According to r2SCAN+rVV10, a gain peak (mostly the C-H stretch of CH bonded to two C and Ru; the lower in wavenumber of 2 such) in the infrared difference spectrum (after less before, reacting groups only, field normal to the surface, 20 cm-1 line width) of the step Ru(chd)(CO)3 → Ru(chd)(CO)2* + CO (chd = 1,3-cyclohexadiene) on low-cristobalite SiO₂(101) (single-silanol coverage: 4.9 nm⁻²) (1.6 nm² surface cell) (remark: such values missed their lab check in r2SCAN+rVV10; the product may have lower forms) has a harmonic vibrational wavenumber ν̃ of 3119 1/cm.
According to HSE06 at r2SCAN's lattice, substitutional lutetium on the hafnium site adjacent to substitutional sulfur on the oxygen site (Lu_Hf–S_O) in m-HfO₂ (charge +3, at a 3-fold site of O, C1 symmetry, local vibrational mode: the highest of 2, mainly a stretch of O-S) (remark: its lab check passed, but had no case like this) has an ω_harm of 933 1/cm.
At the r2SCAN level, substitutional beryllium on the gallium site adjacent to substitutional silicon on the gallium site (Be_Ga–Si_Ga) in GaN (charge 0, Cs symmetry, local vibrational mode: the 3rd highest of 9, mainly a stretch of N-Si) (remark: may lie within the host's longitudinal optical band) shows an ω_harm of 767 1/cm, a harmonic wavenumber for ²⁸Si → ³⁰Si isotopic substitution at the Si atom of the defect of 762 1/cm and a harmonic LVM frequency for ¹⁵N instead of ¹⁴N at one nitrogen located 1.79 Å from the defect silicon of 755 1/cm.
At the r2SCAN+rVV10 level, the band of the rock of CH3 bonded to Si (the 3rd highest in wavenumber of 3 such; one mode per cell) at the reacting site after the step Si-H* + SiMe3(NMe2) → Si-SiMe3* + HNMe2 on (2×1)-reconstructed Si₀.₅Ge₀.₅(100) surface with each dimer atom capped by a single H (1.2 nm² surface cell) (remark: one random arrangement of the alloy; the product may have lower forms) shows a harmonic vibrational wavenumber ν̃ of 674 1/cm and a harmonic frequency with H replaced by D of 507 1/cm.
At the r2SCAN level, substitutional nitrogen on the oxygen site adjacent to substitutional sodium on the zinc site (N_O–Na_Zn) in ZnO (charge +4, C1 symmetry, local vibrational mode: the highest of 5 found about its light atoms, mainly a stretch of O-N) (remark: its lab check passed, but had no case like this; further local modes may be missing) shows an ω_harm of 1360 1/cm, a harmonic frequency ω with nitrogen-15 substituted for the defect's nitrogen-14 atom of 1335 1/cm and a harmonic vibrational frequency with ¹⁸O substituted for ¹⁶O at an O site 1.25 Å from the defect N atom of 1330 1/cm.
According to rev-vdW-DF2, the band of the antisymmetric Mo-O stretch of O bonded to three Mo (the lower in wavenumber of 2 such; one mode per cell) at the reacting site after the step OH* → O* + H* (earlier: OH is adsorbed alone) on clean Mo(110) (1.1 nm² surface cell) (remark: such values missed their lab check in r2SCAN+rVV10; the product may have lower forms) has a harmonic vibrational wavenumber ν̃ of 350 1/cm.
At the PBEsol at r2SCAN's lattice level, N on P's site next to S on P's site in zinc-blende GaP (space group F-43m) (charge +1, Cs symmetry, local vibrational mode: the 2nd highest of 3) shows a harmonic frequency calculated in the 64-atom host supercell with one k-point of 468 1/cm.
At the r2SCAN+rVV10 level, a gain peak (mostly the C-H stretch of CH3 bonded to C; the higher in wavenumber of 2 such) in the infrared difference spectrum (after less before, reacting groups only, field normal to the surface, 20 cm-1 line width) of the step SiH3(NiPr2) → SiH3* + NiPr2* on clean Ru(0001) (1.0 nm² surface cell) (remark: such values missed their lab check in r2SCAN+rVV10; the product may have lower forms) shows a harmonic vibrational wavenumber ν̃ of 3041 1/cm.
According to PBEsol at r2SCAN's lattice, substitutional titanium on the silicon site adjacent to a carbon interstitial (Ti_Si–Cᵢ) in 4H-SiC (space group No. 186) (4H polytype, charge -1, Cs symmetry, local vibrational mode: the highest of 3, an asymmetric C-C-Si stretch) has an ω_harm of 1445 1/cm.
At the r2SCAN+rVV10 level, the band of the rock of CH3 bonded to two Rh (the lower in wavenumber of 2 such; one mode per cell) at the reacting site before the step Me* + H* → CH4 (earlier: CH4 dissociates at a bond to H) on clean Rh(111) (1.0 nm² surface cell) (remark: such values missed their lab check in r2SCAN+rVV10) shows a harmonic vibrational wavenumber ν̃ of 621 1/cm and a harmonic frequency with H replaced by D of 457 1/cm.
At the r2SCAN+rVV10 level, a gain peak (mostly the O-H stretch of hydrogen-bonded OH bonded to two Al and Ru; the higher in wavenumber of 2 such) in the infrared difference spectrum (after less before, reacting groups only, field normal to the surface, 20 cm-1 line width) of the step O-H* + Ru(EtCp)2 → O-Ru(EtCp)* + EtCpH on hydroxylated α-Al2O3(0001), with 15.3 bridging OH per nm² (1.4 nm² cell) (remark: such values missed their lab check in r2SCAN+rVV10; the product may have lower forms) shows a harmonic vibrational wavenumber ν̃ of 3634 1/cm.
At the r2SCAN+rVV10 level, the band of the bend of OH bonded to three La (the 3rd highest in wavenumber of 4 such; 3 modes per cell) at the reacting site after the step O-H* + O-HfCl3* → (O)2HfCl2* + HCl (earlier: HfCl4 binds at O-H and loses Cl as HCl) on hydroxylated h-La₂O₃(0001) (10.0 OH nm⁻²) (1.2 nm² surface cell) (remark: such values missed their lab check in r2SCAN+rVV10; one of several forms of this termination; the product may have lower forms; less sure, as it couples to atoms that were held) shows a harmonic band position averaged over modes with intensities as weights of 509 1/cm and a harmonic frequency with H replaced by D of 377 1/cm.
At the rev-vdW-DF2 level, the band of the wag of CH2 bonded to C and Si (mixed with the bend of NH bonded to two Si; one mode per cell) at the reacting site after the step N-H* + Si(nPr)(OMe)3 → N-Si(nPr)(OMe)2* + MeOH on β-Si₃N₄(0001) with 6.0 NH₂/nm² and 6.0 NH/nm² (1.5 nm² surface cell) (remark: such values missed their lab check in r2SCAN+rVV10; the product may have lower forms) shows a harmonic vibrational wavenumber ν̃ of 1184 1/cm.
At the r2SCAN+rVV10 level, a loss peak (mostly the O-H stretch of hydrogen-bonded OH bonded to In and Zn) in the infrared difference spectrum (after less before, reacting groups only, field normal to the surface, 20 cm-1 line width) of the step O-H* + AlMe3 → O-AlMe2* + CH4 on amorphous InGaZnO4 with 6.9 OH per nm² (1.2 nm² cell) (remark: such values missed their lab check in r2SCAN+rVV10; one small patch, and a learned potential made the glass; the product may have lower forms) shows a harmonic vibrational wavenumber ν̃ of 3684 1/cm.
According to r2SCAN+rVV10, a gain peak (mostly the C-H stretch of CH bonded to two C and Ru) in the infrared difference spectrum (after less before, reacting groups only, field normal to the surface, 20 cm-1 line width) of the step Si-H* + Ru(EtCp)(dmpd) → Si-Ru(EtCp)* + Hdmpd (dmpd = 2,4-dimethylpentadienyl) on Si(100)-(2×1), with one H on each dimer atom (1.2 nm² cell) (remark: the product may have lower forms) has a harmonic vibrational wavenumber ν̃ of 3227 1/cm.
According to HSE06 at r2SCAN's lattice, substitutional calcium on the yttrium site adjacent to a hydrogen interstitial defect (Ca_Y–Hᵢ) in cubic Y₂O₃ (charge 0, C1 symmetry, local vibrational mode: the 2nd highest of 3, a bend or wag of H across its bond to O) has an ω_harm of 961 1/cm.
According to HSE06 at r2SCAN's lattice, S on As's site next to interstitial H in zinc-blende GaAs (space group F-43m) (charge 0, C3v symmetry, local vibrational mode: the highest of 4, mainly a stretch of Ga-H) has a harmonic frequency calculated in the 64-atom host supercell with one k-point of 1702 1/cm.
At the r2SCAN level, C on B's site next to N on B's site in h-BN (space group P63/mmc) (at the measured lattice, charge -1, C1 symmetry, local vibrational mode: the only one, mainly a stretch of N-C) (remark: the structure may be metastable in r2SCAN; may lie within the host's longitudinal optical band) shows an ω_harm of 1592 1/cm, a harmonic vibrational wavenumber after ¹²C → ¹³C isotopic substitution of the defect's C of 1563 1/cm and a harmonic LVM frequency for ¹⁵N instead of ¹⁴N at one nitrogen located 1.28 Å from the defect carbon of 1575 1/cm.
At the rev-vdW-DF2 level, the band of the bend of CH bonded to two C and Ir (mixed with the C-C stretch of CH bonded to two C and Ir; the 2nd highest in wavenumber of 6 such; one mode per cell) at the reacting site after the step RuCp2 → Ru(C5H5)* + C5H5* on (2×2)-O/Ir(111), 0.25 ML in fcc hollow sites (1.0 nm² surface cell) (remark: such values missed their lab check in r2SCAN+rVV10; the product may have lower forms) shows a harmonic vibrational wavenumber ν̃ of 1299 1/cm.
At the rev-vdW-DF2 level, the band of the S-H stretch of weakly hydrogen-bonded SH2 bonded to Zn (the lower in wavenumber of 2 such; one mode per cell) at the reacting site before the step S-H* + HfCl4 → S-HfCl3* + HCl on zincblende ZnS(110) surface with one H₂S adsorbed per surface Zn atom and 1/3 of the molecules dissociated to SH + H (1.2 nm² surface cell) shows a harmonic vibrational wavenumber ν̃ of 2230 1/cm.
According to PBEsol at r2SCAN's lattice, K on Sn's site next to interstitial H in α-SnO (space group P4/nmm) (charge 0, C1 but nearly Cs symmetry, local vibrational mode: the 2nd highest of 3, a bend or wag of H across its bond to O) (remark: the structure may be metastable in r2SCAN) has an ω_harm of 985 1/cm.
At the rev-vdW-DF2 level, the band of the rock of CH3 bonded to Si (the highest in wavenumber of 3 such; 3 modes per cell) at the reacting site after the step O-H* + SiMe3(NMe2) → O-SiMe3* + HNMe2 on hydroxylated monoclinic ZrO2(001), with 7.5 bridging OH per nm² (1.1 nm² cell) (remark: such values missed their lab check in r2SCAN+rVV10; the product may have lower forms) shows a harmonic band position averaged over modes with intensities as weights of 833 1/cm.
According to PBEsol, the band of the symmetric Si-H stretch of SiH3 bonded to Si (2 modes per cell) at the reacting site after the step Si2H6(g) → SiH3* + SiH3* (at the two atoms of one dimer (bare Si and bare Si)) on 2×1-reconstructed (001) face of Si₀.₇₅Ge₀.₂₅ otherwise covered with hydrogen (2.4 nm² surface cell) (remark: the product may have lower forms) has a harmonic band position averaged over modes with intensities as weights of 2124 1/cm.
According to r2SCAN, Sc on Al's site next to interstitial N in wurtzite AlN (space group P63mc) (charge -3, Cs symmetry, local vibrational mode: the highest of 3, mostly of atoms other than the defect's N) has an ω_harm of 1093 1/cm, a harmonic frequency calculated in the 72-atom host supercell with one k-point of 1077 1/cm, a harmonic frequency ω with nitrogen-15 substituted for the defect's nitrogen-14 atom of 1090 1/cm and a vibrational frequency in the harmonic approximation with an N at 2.28 Å from the defect's N labeled as ¹⁵N rather than ¹⁴N of 1066 1/cm.
According to HSE06 at r2SCAN's lattice, a hydrogen interstitial defect (Hᵢ) in c-BAs (charge -1, C3v symmetry, local vibrational mode: the 3rd highest of 4, mostly of atoms other than the defect's H, 2-fold degenerate) (remark: may lie within the host's longitudinal optical band) has a harmonic frequency calculated in the 64-atom host supercell with one k-point of 745 1/cm.
According to rev-vdW-DF2, the band of the antisymmetric Mo-Cl stretch of Cl bonded to Mo and W (one mode per cell) at the reacting site after the step MoCl5 → MoCl4* + Cl* on clean W(110) (1.1 nm² surface cell) (remark: such values missed their lab check in r2SCAN+rVV10; the product may have lower forms) has a harmonic vibrational wavenumber ν̃ of 301 1/cm.